Computed values

formula  symmetry  case  functional  remark  result
α-alumina  R-3c  Si_Al–Ga_Al, lowest-energy configuration for each charge state  DD-r2SCAN  not checked against measurements  lowest principal value of the elastic dipole (positive if it expands the crystal) (charge -1, Fermi level at the valence band top) 8.0 eV; middle principal value of the elastic dipole (positive if it expands the crystal) (charge -1, Fermi level at the valence band top) 25.4 eV; highest principal value of the elastic dipole (positive if it expands the crystal) (charge -1, Fermi level at the valence band top) 25.4 eV
wurtzite gallium nitride  P63mc  Zn_Ga–As_N, lowest-energy configuration for each charge state  HSE06  the spin is unsure; not checked against measurements  lowest principal value of the elastic dipole (positive if it expands the crystal) (charge +1, Fermi level at the valence band top) 12.7 eV; middle principal value of the elastic dipole (positive if it expands the crystal) (charge +1, Fermi level at the valence band top) 24.5 eV; highest principal value of the elastic dipole (positive if it expands the crystal) (charge +1, Fermi level at the valence band top) 24.8 eV
4H-silicon carbide  -  C_i–B_Si, lowest-energy configuration for each charge state  DD-r2SCAN  not checked against measurements  lowest principal value of the elastic dipole (positive if it expands the crystal) (charge -1, Fermi level at the valence band top) -11.3 eV; middle principal value of the elastic dipole (positive if it expands the crystal) (charge -1, Fermi level at the valence band top) -1.2 eV; highest principal value of the elastic dipole (positive if it expands the crystal) (charge -1, Fermi level at the valence band top) 21.7 eV
monoclinic hafnium oxide  -  Nb_Hf–Ba_Hf, lowest-energy configuration for each charge state  DD-r2SCAN  the supercell may bias an open shell's anisotropy; not checked against measurements  lowest principal value of the elastic dipole (positive if it expands the crystal) (charge -2, Fermi level at the valence band top) 14.6 eV; middle principal value of the elastic dipole (positive if it expands the crystal) (charge -2, Fermi level at the valence band top) 24.9 eV; highest principal value of the elastic dipole (positive if it expands the crystal) (charge -2, Fermi level at the valence band top) 35.9 eV